First-principles data

Crystal  Symmetry  System  Functional  Remark  Result
A15 Mo3Sn  Pm-3n  substitutional aluminum impurity at the tin site, sublattice concentration 1/8  MACE-MPA-0 (machine-learned potential)  -  substitution energy E_sub -1.13 eV
Li4CuNBr2  Immm  -  HISS+SOC  -  theoretical band-gap energy 2.76 eV
Ta10CuPd  P-1  -  EAM (force field)  -  average volume per atom 17.5 Å³/atom
Mg2Ga  R32  neutral boron interstitial, 24-atom simulation cell  DFT (r2SCAN)  -  largest displacement of a host atom 0.833 Å
Hf2SnS6  -  neutral S vacancy in a sheet, 36-atom cell  DFT (PBEsol)  -  CBM depth below vacuum 5.50 eV
ZrPdSi  P-62m  -  DFT (PBEsol)  -  density of states N(E) averaged over approximately E_F ± 0.2 eV 0.427 states/eV per atom; polycrystalline shear modulus in the Voigt-Reuss-Hill approximation 82.66 GPa; VRH Young's modulus 214.2 GPa; elastic modulus C11 264.3 GPa; elastic modulus C12 121.0 GPa; elastic modulus C13 136.9 GPa
LaYO4(010) surface  Cm  film thickness 5.9 Å  DFT (r2SCAN)  -  nearest-neighbor distance averaged over all atoms 1.985 Å; distance between the top and bottom atomic planes of the slab 4.021 Å; shortest interatomic distance d_min 1.483 Å
SrRuPb2O6(001) surface  P2_1/c  film thickness 8.3 Å  vdW-DF-cx  doubtful: it includes the strain energy of another functional's geometry  surface energy 0.91 J m-2
ScCuSeS  Cm  -  hybrid DFT (HSE06)  -  theoretical band-gap energy 1.81 eV
VCo2NiSi5  Imm2  -  DFT (PBEsol)  -  theoretical band-gap energy 0.00 eV
La2Cd2PSbO2  P4mm  substitutional fluorine impurity at the oxygen site, sublattice concentration 1/8  hybrid DFT (HSE06)  -  theoretical largest energy gap near the Fermi level 1.115 eV; theoretical energy gap between occupied and unoccupied states 0.000 eV
Y2Ir3GaSi4  C222  Sn substituting for Si (site 3 of 3), 1 in 12  r²SCAN+rVV10  doubtful: it includes the strain energy of another functional's geometry  substitution energy E_sub 0.74 eV